Compound  Symmetry  Case  Functional  Result
Mn4Ni3Cu8Au  P4mm  -  DFT-r2SCAN  bulk modulus K 149 GPa
BaIn2Ge6As2  P63/mmc  (10-11) surface  DFT-r2SCAN  electron work function 3.8 eV